Computed values

Formula & Symmetry & System & Method & Remark & ¹¹⁵In HFC tensor principal value closest to zero [MHz] & Indium-115 hyperfine tensor eigenvalue with the second-largest absolute value [MHz] & ¹¹⁵In hyperfine A-tensor eigenvalue with the largest absolute value [MHz] \\
\hline
zinc-blende InP & F-43m & Mg on In's site next to a vacancy of P, charge +1, spin 1/2, about C3v symmetry, nucleus: In with 4 P at 2.55 to 2.59 Å, 4.03 Å from the atom with the most spin, mean of 3 alike & HSE06 hybrid DFT & this charge is never the stable one; the isotropic part lacks core polarization & 27.0 & 27.6 & 35.8 \\
c-indium sesquioxide & - & fluorine–hafnium complex (Fᵢ–Hf_In), charge +1, spin 1/2, on the In site with 6 O at a mean 2.19 Å, about C1 symmetry, nucleus: In with 6 O at 2.11 to 2.24 Å, 4.61 Å from the atom with the most spin & HSE06 hybrid DFT & a lower, rearranged state exists; the isotropic part lacks core polarization & -22.5 & -26.2 & -26.4 \\